Computed values

| Formula | Functional | Grain boundary energy [J/m2] |
|---|---|---|
| Ru (31-40) grain boundary | r2SCAN (VASP, on a learned potential's structure, cutoff ev: 450, mesh ang: 45, semicore: True) | 1.978 |
| a Σ19(331) grain boundary in Cu | r2SCAN (VASP, on a learned potential's structure, cutoff ev: 450, mesh ang: 32) | 0.92 |